Simulation summary

Formula & System & Functional & Restoring force F acting on the recoiling Ta atom at 204.48 fs [eV/Å] & Restoring force F acting on the recoiling Ta atom at 269.04 fs [eV/Å] \\
\hline
bare cubic TaN(100) & recoil ejection of Ta from the surface, T = 0 K, cell area A = 0.77 nm², E$_{recoil}$ = 9.477 eV, outward and ⊥ surface, Ta bound to 5 substrate N atoms, height −0.35 Å relative to the topmost atom, single trajectory & r2SCAN molecular dynamics & 0.63 & 0.31 \\